Pt2SnS6 [P-31m], biaxially strained by +2% in the (0001) plane; LDA; directionally averaged hole effective mass (harmonic mean) 0.627 m0